According to PBEsol+D3(BJ)+SOC, Li2InGaS4 [I-4] has an electron band mass of 0.31 m0.
At the r²SCAN level, tantalum replacing zirconium (TaZr) in ZrNi2Si2 [I4/mmm] (1/5 substitution) shows a length of lattice vector a of 3.709 angstrom, a c of 9.710 angstrom, a ⟨d⟩ from the doped site to its 16 NNs of 2.950 angstrom and a ΔV_atom/V_atom of -1.468 %.
According to GGA-PBEsol, Cs2AlHF4 [P4/mmm] has a cell volume per atom of 20.2 Å3/atom.
According to HSE, Sc5Sb4S(001) surface [I4/mmm] (14.2 Å thick layer) has a calculated band gap of 0.00 eV.
At the AM05 level, Ga2AlNP2(100) surface [I-4m2] (7.3 Å thick layer) (remark: doubtful: it includes the strain energy of another functional's geometry) shows a surface energy σ of 0.83 J/m2.
At the r²SCAN level, BaZnGe [P63/mmc] shows an enthalpy of formation of -0.60 eV per atom.
At the r²SCAN level, ZrNb2Co4Ge4 [Immm] shows a N(E) within ~0.4 eV of E_F of 0.627 states/eV per atom and a ΔH_mix relative to Nb3Co4Ge4 (Immm) and Zr3Co4Ge4 (Immm) of -16.81 meV/atom.
According to optPBE-vdW, a neutral Cl interstitial in La4CoCl5 [C2/m] (30-atom cell) has a calculated energy of the lowest unoccupied state relative to the highest occupied state of 0.000 eV.
According to DFT-LDA, Zr2NiP2 [P63/mmc] has a N(E) within ~0.2 eV of E_F of 0.189 states/eV per atom.
According to r²SCAN, Ba5Al6 [P-6m2] has a length of lattice vector a of 6.071 angstrom and a c of 11.28 angstrom.
According to r²SCAN+rVV10, gold replacing nickel (AuNi) (site 1 of 3) in Ni3Cu [Pmm2] (1/24 substitution) has a N(E) within ~0.4 eV of E_F of 1.062 states/eV per atom, a spin polarization near the Fermi level of -69.13 %, a cell spin magnetic moment of 14.69 μB and a maximum local spin moment of 0.758 μB.
At the HISS level, a two-dimensional (2D) nanosheet of Hf2Ti2SnS10 shows an ionization potential of 7.33 eV.
At the r²SCAN level, vanadium replacing hafnium in HfTaB4 [P6/mmm] (1/4 substitution) (remark: doubtful) shows a cell spin magnetic moment of 1.548 μB and a maximum local spin moment of 1.360 μB.
At the HSE level, a neutral O vacancy (4-fold site) in Ca2BiSbO6 [R3] (40-atom cell) shows a calculated widest band gap in the vicinity of the Fermi level of 1.279 eV and a calculated energy of the lowest unoccupied state relative to the highest occupied state of 1.279 eV.
At the r²SCAN+rVV10 level, La2TaN3O(100) surface [Immm] (7.9 Å thick layer) shows an E_vac − E_CBM of 1.70 eV.
At the HSE06+D3(BJ) level, a two-dimensional (2D) nanosheet of AgBrCl [Cm] (3L) shows a N(E) within ~0.2 eV of E_F of 0.672 states/eV per atom.
According to GGA-PBEsol, Rh4MnNiSe12 [P-1] has a ρ of 7.495 g cm⁻³, a nearest-neighbor distance averaged over all atoms of 2.408 angstrom, a length of lattice vector a of 6.091 angstrom, a lattice constant b of 6.092 angstrom, a c of 9.330 angstrom and an average bond length from Ni to its 6 closest atoms of 2.421 angstrom.
According to LC-ωPBE, silicon replacing bismuth (SiBi) in Mg2BiPO6 [Cmcm] (1/4 substitution) has a calculated widest band gap in the vicinity of the Fermi level of 8.262 eV, a calculated energy of the lowest unoccupied state relative to the highest occupied state of 8.262 eV, a cell spin magnetic moment of 1 μB and a maximum local spin moment of 0.185 μB.
According to HSEsol, Pd3Cu2In [C2/m] has a N(E) within ~0.4 eV of E_F of 0.213 states/eV per atom.
According to r²SCAN+rVV10, hafnium replacing zirconium (HfZr) (next to 6 N) in Zr3Ti3C2N4 [Pmm2] (doped with 16.7% hafnium) has a N(E) within ~0.4 eV of E_F of 0.330 states/eV per atom.
According to SG4, the (110) face of GaO (gallium monoxide) [Imm2] (5.8 Å thick layer) has a WF of 4.92 eV.
According to HSE, Zr3Fe2Ir(110) surface [P4/mmm] (4.5 Å thick layer) has a N(E) within ~0.2 eV of E_F of 0.516 states/eV per atom, a spin polarization near the Fermi level of -8.70 % and a maximum local spin moment of 2.917 μB.
According to PET-OMAD-S (machine-learned potential), indium replacing lead (InPb) (site 2 of 2) in LiIrPb2O6 [R3] (1/8 substitution) has a substitution energy of -0.89 eV.
At the PBEsol+DMFT level, BaPd3O4 [Pm-3n] shows a maximum dynamically screened moment of a d shell in the paramagnetic state of 0.077 μB, a maximum equal-time d-shell moment of 0.938 μB and a quasiparticle mass enhancement 1/Z of 1.207.
At the TM level, RuRh2Pt [P4mm] shows a calculated band gap of 0.00 eV.
At the PET-OMat-S (machine-learned potential) level, silver replacing platinum (AgPt) (next to 5 Al and 7 Pt) in Pt5Al3 [Pbam] (1/20 substitution) shows a substitution energy of 1.16 eV.
According to MVS, IrBiS(100) surface [Pca21] (12.3 Å thick layer) has an E_vac − E_CBM of 4.34 eV.
According to r²SCAN, a film with its surfaces parallel to the (010) planes of Ru3Ga2Al (film thickness ~13 Å, {110}-oriented with respect to the parent cubic axes, Si in place of the outermost Ga) has a WF of 4.75 eV.
At the PBEsol+SOC level, half-Heusler DyPtSb(110) surface (4.6 Å thick layer) shows a net magnetization of 1.55 μB/atom.
According to HSE, silicon replacing oxygen (SiO) (1-fold site) in tetragonal lead titanate [P4mm] (1/18 substitution) has a length of lattice vector a of 3.804 angstrom, a c of 5.017 angstrom, a ⟨d_NN⟩ at the dopant site of 2.418 angstrom and a ΔV_atom/V_atom of 6.963 %.
According to r²SCAN, a neutral silver vacancy defect (VAg) in MgPd2Ag [P4/mmm] (32 atoms per supercell) has a N(E) within ~0.4 eV of E_F of 0.308 states/eV per atom.
According to RS-DDH, lead replacing aluminum (PbAl) (site 4 of 5) in In3Al5N8 [Cm] (1/10 substitution) has a calculated widest band gap in the vicinity of the Fermi level of 1.217 eV and a calculated energy of the lowest unoccupied state relative to the highest occupied state of 0.000 eV.